With DFT-PBEsol, we obtain for the (10-10) surface of NiAl (R-3m) (6.2 Å film) a surface energy γ of 1.61 J/m².
Calculations on the (11-20) surface of InAlPAs (P3m1) (4.1 Å film) with PET-OMat-S (machine-learned potential) yield a surface energy γ of 0.49 J/m².
Calculations on the (10-10) surface of TiMoN2 (P-3m1) (9.9 Å film) with DFT-PBEsol (remark: doubtful: it includes the strain energy of another functional's geometry) yield a surface energy γ of 2.17 J/m².
Calculations on the (11-20) surface of NiCuSb2 (P-3m1) (6.1 Å film) with DFT-PBEsol yield a surface energy γ of 1.03 J/m².
Calculations on the (11-20) surface of Ca4Sb2Se (P-6m2) (12.4 Å film) with DFT-PBE (remark: doubtful: it includes the strain energy of another functional's geometry) yield a surface energy γ of 0.52 J/m².
Calculations on the (010) surface of Mg3ZnO4 (C2/m) (7.5 Å film) with RPBE (remark: doubtful: it includes the strain energy of another functional's geometry) yield a surface energy γ of 1.74 J/m².
Calculations on the (100) surface of γ-TiCu (6.2 Å film) with DFT-PBE yield a surface energy γ of 2.01 J/m².
Calculations on the (001) surface of orthorhombic Ni2Ge (3.6 Å film) with SevenNet-0 (machine-learned potential) yield a surface energy γ of 1.57 J/m².
In experiments on TaC (phase not stated), the mean surface energy is 1.29 J/m² (1373 K). Calculations on the (11-20) surface of WC-type TaC (P-6m2) (10.6 Å film) with DFT-PBEsol yield a surface energy γ of 2.87 J/m².
Calculations on the (11-20) surface of InGaNAs (P3m1) (3.7 Å film) with optB86b-vdW (remark: doubtful: it includes the strain energy of another functional's geometry) yield a surface energy γ of 0.62 J/m².
Calculations on the (11-20) surface of Cd2SSe (P3m1) (4.2 Å film) with MS2 (remark: doubtful: it includes the strain energy of another functional's geometry) yield a surface energy γ of 0.29 J/m².
Calculations on the (001) surface of Mg2ZnO3 (Immm) (13.5 Å film) with DFT-PBEsol yield a surface energy γ of 2.20 J/m².